Computed values

Task: estimate the PBEsol result for the band of the bend of OH bonded to Si (mixed with the motion of the slab's own bonds; the 2nd highest in wavenumber of 3 such; one mode per cell) at the reacting site before the step Hf-O-H* + ZrCl4 → Hf-O-ZrCl3* + HCl (earlier: HfCl4 binds at O-H and loses Cl as HCl, then H2O replaces the grafted group's Cl with OH, releasing HCl (three times)) on low-cristobalite SiO2(101) (single-silanol coverage: 4.9 nm⁻²) (in-plane cell area of 1.6 nm²) (remark: not checked against measurements; rough, from few k-points).
Answer: in-plane IR intensity per cell (x + y) 76 km/mol

Q: What does PBEsol give for the band of the Si-Cl stretch of Cl bonded to Si (the lower in wavenumber of 2 such; 2 modes per cell) at the reacting site after the step SiH2Cl2(g) → SiH2Cl* + Cl* (at the two atoms of one dimer (bare Si and bare C)) on otherwise H-covered Si(001)-2×1 (2.4 nm² cell) (remark: not checked against measurements; the product may have lower forms; less sure, as it couples to atoms that were held; rough, from few k-points)?
A: The in-plane IR intensity per cell (x + y) is 25 km/mol.